First-principles data

Ta diffusion along the Σ5 (310)[001] symmetric tilt grain boundary in fcc Rh by r²SCAN (remark: this method missed its lab check) → migration energy of the substitutional tantalum–rhodium vacancy complex along [001] 1.13 eV, migration energy of the substitutional tantalum–rhodium vacancy complex along [1-30] 1.30 eV, barrier to tantalum migration by an interstitial or interstitialcy mechanism along [001] 0.62 eV, barrier to tantalum migration by an interstitial or interstitialcy mechanism along [1-30] 0.76 eV